DFT (r2SCAN) gives a Zn atom (neighbours O at 1.93, 2.08 and 2.09 Å; H at 1.63 and 2.19 Å; nearest metal Zn at 2.72 Å; 1.63 Å from the defect) at an O vacancy holding two H (charge 0; as two H on metals; the missing O was bonded to 4 Zn; nearest metals Zn at 2.0 Å, Zn at 2.1 Å, Zn at 2.4 Å, Zn at 2.8 Å and Zn at 2.9 Å) in amorphous Ga-Zn-O with Ga:Zn = 1:5 (remark: not checked against measurements; a learned potential made the glass; includes a lasting rearrangement of the glass; with the core hole its sign may differ) an initial-state Zn 1s binding-energy shift (relative to its element's mean in the defect-free film) of 0.94 eV and an initial-state Zn 1s binding-energy shift (relative to the same atom without the defect) of 0.53 eV.
DFT (r2SCAN) predicts that a Zn atom (bonded to 4 O; 3.64 Å from the defect) at interstitial H (charge +1; as a hydroxyl; nearest metals Zn at 2.3 Å, Zn at 2.5 Å, In at 2.6 Å, In at 2.9 Å and Zn at 2.9 Å) in amorphous In-Zn-O with In:Zn = 1:3 (remark: not checked against measurements; a learned potential made the glass; includes a lasting rearrangement of the glass; without the cell's charged background, about 0.2 eV higher per unit of positive charge; with the core hole its sign may differ) has an initial-state Zn 1s binding-energy shift (relative to its element's mean in the defect-free film) of -0.22 eV and an initial-state Zn 1s binding-energy shift (relative to the same atom without the defect) of 0.09 eV.
DFT (r2SCAN) predicts that a Zn atom (neighbours O at 1.98, 1.99, 2.17 and 2.20 Å; H at 1.67 Å; nearest metal Zn at 2.92 Å; 1.67 Å from the defect) at interstitial H (charge -1; as H on metal; nearest metals Zn at 1.7 Å, Zn at 2.0 Å, In at 2.0 Å, In at 2.8 Å and Zn at 3.3 Å) in amorphous In-Zn oxide (In:Zn = 1:2) (remark: not checked against measurements; a learned potential made the glass; it may ionize in a larger cell; usually not the lowest form at this charge; without the cell's charged background, about 0.2 eV higher per unit of positive charge; with the core hole its sign may differ) has an initial-state Zn 1s binding-energy shift (relative to its element's mean in the defect-free film) of 0.08 eV and an initial-state Zn 1s binding-energy shift (relative to the same atom without the defect) of -0.07 eV.
DFT (r2SCAN) predicts that a Zn atom (with a share of the trapped electrons; neighbours O at 1.96, 2.03 and 2.06 Å; nearest metal Zn at 2.40 Å; 1.92 Å from the defect) at an O vacancy holding one H (charge -1; as H on metal; the missing O was bonded to 1 Ga and 3 Zn; nearest metals Zn at 1.8 Å, Zn at 1.9 Å, Zn at 1.9 Å, Ga at 2.3 Å and Zn at 3.2 Å) in amorphous Ga-Zn-O with Ga:Zn = 1:2 (remark: not checked against measurements; a learned potential made the glass; metals trap two of the electrons, and in HSE06 such forms are almost never as stable as charge +1; without the cell's charged background, about 0.2 eV higher per unit of positive charge; with the core hole its sign may differ) has an initial-state Zn 1s binding-energy shift (relative to its element's mean in the defect-free film) of 0.59 eV and an initial-state Zn 1s binding-energy shift (relative to the same atom without the defect) of 0.36 eV.